{"compound": "Ru2TaP2", "space_group": "P-3m1", "system": "lattice fixed to that of TaNi2P2", "method": "r²SCAN", "density of states within about 0.2 eV of the Fermi level [states/eV per atom]": 0.553}
{"compound": "MnP-type MoAs", "space_group": "Pnma", "system": "-2% (001) biaxial strain", "method": "DFT-LDA", "density of states within about 0.2 eV of the Fermi level [states/eV per atom]": 0.594}
{"compound": "LiAg2SbCl6", "space_group": "R3", "method": "r²SCAN-L", "theoretical band gap [eV]": 3.12}
{"compound": "AgZn5", "space_group": "Cmmm", "system": "+1.2% biaxial strain in the (001) plane", "method": "r²SCAN", "lattice constant a [Å]": 3.916, "lattice constant b [Å]": 11.97, "lattice constant c [Å]": 3.794, "density [g/cm³]": 8.120, "mean distance to the nearest neighbour [Å]": 2.699, "shortest distance from Zn to its first shell of neighbours [Å]": 2.686}
{"compound": "tetragonal perovskite SnSrO3", "system": "pressurized to 3 GPa", "method": "HSE", "remark": "doubtful", "hole mass (harmonic mean over directions) [m_e]": 1.774}
{"compound": "Mn3Pb", "space_group": "P4mm", "method": "MACE-MPA-0 (machine-learned potential)", "remark": "doubtful", "shear modulus (Hill average) [GPa]": 40.65, "Young's modulus (Hill average) [GPa]": 100.8, "elastic constant C11 [GPa]": 99.12, "elastic constant C12 [GPa]": 47.30, "elastic constant C13 [GPa]": 47.32, "elastic constant C33 [GPa]": 99.11}
{"compound": "Cd4ZnSeTe4", "space_group": "I-4m2", "method": "PET-OMAD-S (machine-learned potential)", "energy of formation [eV/atom]": -0.41}
{"compound": "La2Au4Zn2AlGa", "space_group": "C222", "system": "+5.4% shear strain between [100] and [010]", "method": "HSE", "energy relative to the unstrained cell [meV/atom]": 5.976, "shear stress [GPa]": 1.666}
{"compound": "Pd8Zr", "space_group": "I4/mmm", "method": "PET-OMat-S (machine-learned potential)", "remark": "without LO-TO splitting", "top optical phonon [cm-1]": 190}
{"compound": "FeS2I", "space_group": "C2/m", "system": "+4.5% (001) biaxial strain", "method": "GGA-PBEsol", "longest distance from Fe to its first shell of neighbours [Å]": 2.314, "strain normal to the (001) plane [%]": -2.367}
{"compound": "Sr2MnReO6", "space_group": "Fm-3m", "method": "GGA-PBEsol", "remark": "doubtful", "energy of formation [eV/atom]": -2.26}
{"compound": "KB6", "space_group": "Pm-3m", "method": "r²SCAN", "volume [Å³/atom]": 10.7}
{"compound": "W5V3", "space_group": "Im-3m", "method": "r²SCAN", "energy of formation [eV/atom]": -0.09}
{"compound": "In2Zr5Ge", "space_group": "I4/mmm", "method": "PET-OMat-S (machine-learned potential)", "lowest optical phonon at the zone centre (negative if imaginary) [cm⁻¹]": 91.47}
{"compound": "Ni5Co2Ru5", "space_group": "C2/m", "system": "lattice fixed to that of Fe5Co2Ni5", "method": "GGA-PBEsol", "mean distance to the nearest neighbour [Å]": 2.424, "mean distance from the Ru site to its 12 nearest neighbours [Å]": 2.483}
{"compound": "WPt4Ag3", "space_group": "I4/mmm", "method": "GGA-PBEsol", "theoretical band gap [eV]": 0.00}